Simulation summary

When the gas-phase ligand exchange Ir(EtCp)(cod) + Al(CH3)3 → Ir(CH3)(cod) + Al(EtCp)(CH3)2 (cod: 1,5-cyclooctadiene) is calculated with PW6B95-D3(BJ)//ωB97X-D3(BJ) (remark: not checked against measurements), the reaction enthalpy at 298 K is 168.8 kJ/mol. When the gas-phase reaction AlH2(OH) → AlH + H2O is calculated with PBE0-D3(BJ) (remark: not checked against measurements), the reaction enthalpy at 298 K is 249.7 kJ/mol and the reaction entropy at 298 K and 1 bar is 124 J/(mol K). When the gas-phase reaction MoO2Br2 + Si(CH3)(OSiH3)3 → MoO(OSi(OSiH3)3)(CH3)Br2 (second reactant: a molecular model of a methyl; surface modeled: a low-k organosilicate) is calculated with ωB97M-V//ωB97X-D3(BJ) (remark: not checked against measurements), the reaction enthalpy at 298 K is -37.8 kJ/mol, the Gibbs energy of reaction at 100 °C and 1 bar is 35.8 kJ/mol, the Gibbs energy of reaction at 200 °C and 1 bar is 56.1 kJ/mol, the Gibbs energy of reaction at 300 °C and 1 bar is 76.3 kJ/mol and the Gibbs energy of reaction at 400 °C and 1 bar is 96.3 kJ/mol. We ran PBE0-D3(BJ) on the gas-phase reaction W(NMe2)6 + NH3 → W(NH2)(NMe2)5 + HNMe2 (remark: not checked against measurements) and found that its reaction enthalpy at 298 K is 13.7 kJ/mol and its reaction entropy at 298 K and 1 bar is 55 J/(mol K). We ran PBE0-D3(BJ) on the gas-phase reaction GeEt4 → GeHEt3 + C2H4 (remark: not checked against measurements) and found that its reaction enthalpy at 298 K is 129.5 kJ/mol and its reaction entropy at 298 K and 1 bar is 166 J/(mol K). We ran PBE0-D3(BJ) on the gas-phase reaction MoHCl3 → MoCl2 + HCl (remark: not checked against measurements) and found that its reaction enthalpy at 298 K is 192.1 kJ/mol and its reaction entropy at 298 K and 1 bar is 147 J/(mol K). We ran ωB97M-V//PBE0-D3(BJ) in PySCF on the gas-phase reaction CH3CH2CH2CH3 → CH3CHCHCH3 + H2 (remark: not checked against measurements) and found that its reaction enthalpy at 298 K is 120.4 kJ/mol. We ran r²SCAN-D4//PBE0-D3(BJ) on the gas-phase reaction LaMe3 + H2O → LaMe2(OH) + CH4 (remark: not checked against measurements) and found that its reaction enthalpy at 298 K is -199.6 kJ/mol.